Computed values

Calculations on a Ca–H defect pair (Ca_{Al}–H_{i}) in corundum (Al2O3) (+2 charge state, S = 1, near-C1 symmetry) with DD-PBE0 on HSE06 geometries yield a net spin on all the Al atoms of -0.04 electrons, a net spin on all the Ca atoms of 0.03 electrons, a net spin on all the H atoms of 0.00 electrons and a net spin on all the O atoms of 2.01 electrons.